Simulation summary

La5Ga2Bi (I4/mcm)
functional: DFT (r2SCAN)
magnetic moment per atom: 0.12 μB/atom

ordered Mg0.5Cd0.5O (R-3m)
functional: DFT (r2SCAN)
magnetic moment per atom: 0.00 μB/atom